Simulation summary

Compound; Space group; Method; Result
monoclinic TlMoF4; C2, monoclinic; r2SCAN meta-GGA; "largest atomic moment 1.23 μB; magnetisation 0.00 T; lead of parallel spins over the best other order -169 meV per magnetic atom"
orthorhombic FeGaN2F6; Ima2, orthorhombic; r2SCAN+U; "largest atomic moment 4.10 μB; magnetisation 0.00 T; lead of parallel spins over the best other order -44 meV per magnetic atom"
rhombohedral Ag4Ni3MnO8; R-3m, rhombohedral; r2SCAN meta-GGA; "largest atomic moment 2.59 μB; magnetisation 0.44 T; size of the spin polarisation at Fermi level 100 %; lead of parallel spins over the best other order 6.9 meV per magnetic atom"
cubic Y7Fe14Co8; Fm-3m, cubic; r2SCAN meta-GGA; "largest atomic moment 2.92 μB; magnetisation 1.19 T; size of the spin polarisation at Fermi level 47 %; lead of parallel spins over the best other order 204.6 meV per magnetic atom"
triclinic Sr4MnO5; P-1, triclinic; r2SCAN+U; "largest atomic moment 3.85 μB; magnetisation 0.00 T; lead of parallel spins over the best other order -74 meV per magnetic atom"
monoclinic NaFeIr2O8; P2/c, monoclinic; r2SCAN+U; "largest atomic moment 3.89 μB; magnetisation 0.00 T; lead of parallel spins over the best other order -33 meV per magnetic atom"
monoclinic MnFe2TcO6; Pc, monoclinic; r2SCAN+U; "largest atomic moment 4.09 μB; magnetisation 0.00 T; lead of parallel spins over the best other order -185 meV per magnetic atom"
Tl2Cu3O4; Cmmm; r2SCAN+rVV10; "largest atomic moment 0.52 μB; magnetisation 0.00 T; size of the spin polarisation at Fermi level 0.0 %; lead of parallel spins over the best other order -51.2 meV per magnetic atom"